Formula, Space group, System, Functional, Lithium vacancy migration energy [eV]
δ-AlLiO2, -, "ion: Li, by: vacancy, directions: 1", "r²SCAN (on a learned potential's structures, which DFT didn't relax again where its forces were small, with any size correction from that potential's own relaxations)", 1.07
B2LiO6Sb, P-31c, "ion: Li, by: vacancy, directions: 1", "r²SCAN (on a learned potential's structures, which DFT didn't relax again where its forces were small, with any size correction from that potential's own relaxations)", 1.00